DFT results

- ordered Sn$_{0.5}$Si$_{0.5}$O$_{2}$ [Pnc2]: GGA-PBEsol (remark: doubtful: the cell and its end members may not have kept one structure) energy of mixing from SnO2 and SiO2 in the Pbcn structure 98.99 meV/atom